formula & space group & theory & result \\
\hline
La-Mg-In compound La$_3$Mg$_3$In$_8$ & Immm, orthorhombic & DFT-r2SCAN & ⟨q$_{Bader}$⟩(La) 1.31 e; ⟨q$_{Bader}$⟩(Mg) 1.16 e; ⟨q$_{Bader}$⟩(In) -0.93 e \\
SrCaMgSi$_2$O$_7$ & P2$_1$, monoclinic & DFT-r2SCAN & shear elastic modulus 44.7 GPa; Young's modulus (Y) 116 GPa; Poisson's ratio (μ) 0.29; ρ 3.34 g/cm³; bulk modulus B 92.7 GPa; Ranganathan–Ostoja-Starzewski anisotropy index 0.26 \\
Ca-La-Au compound CaLa$_2$Au & Cmcm, orthorhombic & DFT-r2SCAN & bare plasma frequency ω$_{pl}$ 2.36 eV; v$_F$,rms 2.72 ×10⁵ m/s; ρλ 25.1 ×10⁻¹⁶ Ω m²; lowest plasma frequency ω$_p$ 1.81 eV; largest principal plasma frequency 2.62 eV; resistivity–mean free path product along the best axis 19.9 ×10⁻¹⁶ Ω m² \\
Na5Cu3(PO4)4 & P-1 & DFT-r2SCAN & ⟨q$_{Bader}$⟩(Na) 0.89 e; ⟨q$_{Bader}$⟩(Cu) 1.34 e; ⟨q$_{Bader}$⟩(P) 3.85 e; ⟨q$_{Bader}$⟩(O) -1.49 e \\
CoPt3O8 & R-3m & r2SCAN+rVV10 & m$_h$* (ab plane) 1.8 mₑ; hole mass parallel to the c-axis 14 mₑ \\
TlLaSe$_2$ (thallium lanthanum selenide) & P6$_3$/mmc, hexagonal & r2SCAN+rVV10 & calculated spin-orbit-corrected direct band-gap energy 2.42 eV \\
PdP$_4$F$_{12}$ & I$\bar{4}$3m, cubic & r2SCAN+rVV10 & formation enthalpy -2.46 eV atom⁻¹ \\
Sr-In-Sn compound Sr$_3$In$_4$Sn$_4$ & Immm, orthorhombic & DFT-r2SCAN & spectral width of the hyperbolic regime 0.00 eV; mean ε2 over 800–2500 nm (interband only, no Drude term) 39 \\
Ni$_6$InAs (nickel indium arsenide) & P4/mmm, tetragonal & DFT-r2SCAN & interband imaginary permittivity ε″ at 0.5 eV 46; interband imaginary permittivity ε″ at 0.75 eV 76; interband imaginary permittivity ε″ at 1 eV 71; interband imaginary permittivity ε″ at 1.25 eV 62; interband imaginary permittivity ε″ at 1.5 eV 48; interband imaginary permittivity ε″ at 2 eV 20 \\
Sr-Mg-Zn-Al compound Sr$_2$MgZn$_3$Al$_4$ & P$\bar{4}$m2, tetragonal & DFT-r2SCAN & shear elastic modulus 34.0 GPa; Young's modulus (Y) 84.3 GPa; Poisson's ratio (μ) 0.24; ρ 3.87 g/cm³; bulk modulus B 54.0 GPa; Ranganathan–Ostoja-Starzewski anisotropy index 0.61 \\
Ag-Zn-Ga compound Ag$_{12}$Zn$_3$Ga & P4/mmm, tetragonal & DFT-r2SCAN & ⟨q$_{Bader}$⟩(Ag) -0.10 e; ⟨q$_{Bader}$⟩(Zn) 0.33 e; ⟨q$_{Bader}$⟩(Ga) 0.26 e \\
MgAl$_2$H$_8$ (magnesium aluminum hydride) & P$\bar{3}$m1, trigonal & DFT-HSE06 & calculated band gap 5.75 eV \\
Y-Ir-In compound YIrIn & P$\bar{6}$2m, hexagonal & DFT-r2SCAN & D(E$_F$) 0.61 per eV per atom \\
La2ScNi3Ge4 & P-4m2 & DFT-r2SCAN & L* 73; a* value 1; CIE b* 0.00; metric chroma C*$_{ab}$ 1 \\
LaRhC$_2$ (lanthanum rhodium carbide) & Cc, monoclinic & DFT-r2SCAN & bare plasma frequency ω$_{pl}$ 0.52 eV; v$_F$,rms 1.59 ×10⁵ m/s; ρλ 315 ×10⁻¹⁶ Ω m²; lowest plasma frequency ω$_p$ 0.33 eV; largest principal plasma frequency 0.65 eV; resistivity–mean free path product along the best axis 209 ×10⁻¹⁶ Ω m² \\
Ag$_5$ScSe$_4$ (silver scandium selenide) & C2/m, monoclinic & DFT-r2SCAN & interband imaginary permittivity ε″ at 0.5 eV 3.1; interband imaginary permittivity ε″ at 0.75 eV 5.3; interband imaginary permittivity ε″ at 1 eV 7.1; interband imaginary permittivity ε″ at 1.25 eV 6.8; interband imaginary permittivity ε″ at 1.5 eV 6.9; interband imaginary permittivity ε″ at 2 eV 10 \\
Ti-Pd-In compound Ti$_2$Pd$_3$In$_2$ & R$\bar{3}$m, rhombohedral & DFT-r2SCAN & spectral reflectance R(λ) at 450 nm 45 %; spectral reflectance R(λ) at 550 nm 51 %; spectral reflectance R(λ) at 633 nm 54 %; spectral reflectance R(λ) at 650 nm 54 % \\
Ca$_3$Pa$_2$ZrN$_6$ (calcium protactinium zirconium nitride) & C2/m, monoclinic & DFT-r2SCAN & absorption cross section per unit volume of a small sphere in water from 400 to 700 nm 8.9 μm²/μm³; absorption cross section per unit volume of a small sphere in water from 700 to 1350 nm 17 μm²/μm³ \\
Mg-Ag-Ga compound Mg$_{10}$Ag$_3$Ga$_3$ & P$\bar{6}$2m, hexagonal & DFT-r2SCAN & second-order elastic constant C$_{11}$ 103 GPa; second-order elastic constant C$_{12}$ 38.6 GPa; second-order elastic constant C$_{13}$ 23.5 GPa; second-order elastic constant C$_{33}$ 91.3 GPa; second-order elastic constant C$_{44}$ 28.7 GPa \\
TlSrMnBr$_6$ (thallium strontium manganese bromide) & P$\bar{3}$, trigonal & r2SCAN+U+rVV10 & thallium 6s occupation number per atom 1.6; centroid of the occupied Tl 6s PDOS (E$_{VBM}$ = 0) -4.20 eV; thallium 6p occupation number per atom 1.1; manganese 3d occupation number per atom 5.2; centroid of the occupied Mn 3d PDOS (E$_{VBM}$ = 0) -3.27 eV; bromine 4p occupation number per atom 5.6 \\
C$_{22}$H$_{30}$Cl$_4$N$_8$Pd & P$\bar{1}$, triclinic & r2SCAN+rVV10 shifted to the HSE06 gap & long-wavelength refractive index 1.70; ion-clamped dielectric constant 2.88; n at 589 nm 1.72; birefringence Δn at long wavelengths 0.181; birefringence at 589 nm 0.191; Abbe number 37 \\
RbPbYO$_3$ (rubidium lead yttrium oxide) & P2$_1$/m, monoclinic & r2SCAN+rVV10 & ⟨q$_{Bader}$⟩(Rb) 0.82 e; ⟨q$_{Bader}$⟩(Pb) 1.18 e; ⟨q$_{Bader}$⟩(Y) 2.18 e; ⟨q$_{Bader}$⟩(O) -1.39 e \\
Na3Cr3SiS8 & R-3m & DFT-r2SCAN & conduction-band effective mass parallel to the ab plane 0.66 mₑ; electron m* (∥ c) 3.0 mₑ \\
Y$_4$CoSe$_2$S & P2/m, monoclinic & DFT-r2SCAN & principal component of the electric field gradient at the cobalt site 4.90 ×10²¹ V/m²; electric field gradient asymmetry η at the cobalt nucleus 0.43; modulus of the cobalt nuclear quadrupole coupling e²Qq/h 49.8 MHz; Co NQR frequency ν$_{NQR}$ (highest line) 10.5 MHz; principal component of the electric field gradient at the sulfur site -1.43 ×10²¹ V/m²; electric field gradient asymmetry η at the sulfur nucleus 1 \\
HgNi$_2$Br$_6$ (mercury nickel bromide) & P$\bar{3}$1m, trigonal & r2SCAN+U+rVV10 & Ni-site μ$_{spin}$ magnitude (incl. SOC) 1.63 Bohr magnetons \\
B20 MnSi & P213 & DFT-r2SCAN & average QTAIM atomic volume of Mn 10.7 Å^3; average QTAIM atomic volume of Si 12.9 Å^3 \\
AgSbSiO$_5$ & Pnna, orthorhombic & DFT-r2SCAN & volume 13.5 Å³ per atom \\
Sr-La-Zn compound Sr$_5$LaZn$_6$ & Cmmm, orthorhombic & DFT-r2SCAN & wavelength of the dip in R(λ) 720 nm; reflectance at the local minimum of the reflection spectrum 60 % \\
α-KGdW$_2$O$_8$ & - & DFT-r2SCAN & effective hole mass parallel to b 3.1 mₑ; hole effective mass at 2° from the normal to the bc plane 3.5 mₑ; m$_h$* (2° from c) 6.9 mₑ \\
orthorhombic Y$_2$Mo$_3$O$_{12}$ & Pbcn, orthorhombic & DFT-r2SCAN & formation enthalpy -2.72 eV atom⁻¹ \\
CoInNbS$_3$ (cobalt indium niobium sulfide) & P2$_1$/m, monoclinic & DFT-r2SCAN & ⟨q$_{Bader}$⟩(Co) 0.48 e; ⟨q$_{Bader}$⟩(In) 0.72 e; ⟨q$_{Bader}$⟩(Nb) 1.77 e; ⟨q$_{Bader}$⟩(S) -0.99 e \\
Tl$_4$MnI$_7$ (thallium manganese iodide) & P2$_1$/m, monoclinic & r2SCAN+U+rVV10 & ⟨q$_{Bader}$⟩(Tl) 0.61 e; ⟨q$_{Bader}$⟩(Mn) 1.17 e; ⟨q$_{Bader}$⟩(I) -0.52 e \\